Computed values

Formula	System	Method	Remark	Result
amorphous Al2O3 with a surface OH density of 7.2 nm⁻²	I atom (bonded to Hf; one of 3 alike) of intact adsorbed HfI4, coverage 0.90 per nm²	HSE06 ΔSCF on r2SCAN+rVV10 geometries	its lab check passed, but had no case like this; one small patch, and a learned potential made the glass; the surface is metastable, as it has a lower form; a bond of the surface opens	core-level I 3d5/2 binding energy (from the vacuum level of the adsorbate-free surface, calibrated to one measured line) 623.34 eV
clean (0001) facet of Ru	reaction Et2S → C2H5S* + C2H5* (Et2S = diethyl sulfide), 1.01 nm² cell, gas at 10 Pa	transition-state theory on rev-vdW-DF2//r2SCAN+rVV10	this method missed its lab check on sticking probabilities; a lower path may exist; with estimated vibrations	log10 of the net rate per site in s⁻¹, ignoring competing reactions (150 °C) 3.6; log10 of the net rate per site in s⁻¹, ignoring competing reactions (250 °C) 4.3; log10 of the net rate per site in s⁻¹, ignoring competing reactions (350 °C) 4.2; log10 of the net rate per site in s⁻¹, ignoring competing reactions (450 °C) 3.8
Al-doped tetragonal (P42/nmc) HfO2 with Al on 12.5% of cation sites and compensating vacancies on 3.12% of O sites	stress-free, one quasi-random Hf28Al4O62 cell	r2SCAN+rVV10	not checked against measurements; the tetragonal cell is distorted, and is tetragonal only on average	mean optical permittivity 4.48
gas-phase dissociation Y(vinyl)Cl2⁻ → Y(vinyl)Cl⁻ (rearranged) + Cl	-	ωB97M-V//ωB97X-D3(BJ)	not checked against measurements	dissociation energy at 0 K 5.43 eV
amorphous multicomponent oxide with In, Ga and Zn cations in a mole ratio of 10:1:1	In atom (bonded to 7 O; to 5 O without the defect; 3.96 Å from the defect) at an O vacancy holding two H (charge 0; as two H on metals; the missing O was bonded to 3 In and 1 Zn; nearest metals In at 2.1 Å, In at 2.2 Å, Zn at 2.3 Å, In at 3.1 Å and In at 3.2 Å)	LAK on r2SCAN geometries	such values missed their lab check, which had only other elements; a learned potential made the glass; the sign means little, as η is near 1	quadrupole coupling C_Q of ¹¹⁵In -176 MHz
(001)-oriented TiO2/SnO2 superlattice in the rutile structure	1 and 3 cation planes in turn, stress-free, space group Cmmm, the ideal rutile cell's axes a ≤ b, single domain at 0 K and fixed strain	LDA	the same calculation in r2SCAN+rVV10 missed its lab check; undoped rutile TiO2 comes out much too soft	lowest principal static permittivity 18.6; middle principal static permittivity 19.7; highest principal static permittivity 22.0
amorphous SiO2 network	reaction Si-O + H2O → Si-OH + H-O of one molecule with one Si-O bond, at one 1.63 Å bond picked as typical, with the attacked Si bonded to 4 O, and the leaving O to 2 Si at an angle of 126° to the bond, with the molecule beside it, before it reacts	r2SCAN+rVV10	a learned potential made the glass	distance from the attacked Si to the leaving O 1.63 Å; distance from the attacked Si to the molecule's O 3.89 Å; distance from the molecule's O to the transferred H 0.97 Å; distance from the leaving O to the transferred H 3.29 Å
gas-phase reaction Cu(nacnac)(OH2) → Cu(nacnac) + H2O	nacnac: N,N'-dimethyl-2,4-pentanediiminato	ωB97M-V//PBE0-D3(BJ)	this method missed its lab check	bond dissociation enthalpy at 298 K 29.8 kJ/mol; Gibbs energy of reaction at 298 K and 1 bar -3 kJ/mol; Gibbs energy of reaction at 500 K and 1 bar -27 kJ/mol; Gibbs energy of reaction at 700 K and 1 bar -51 kJ/mol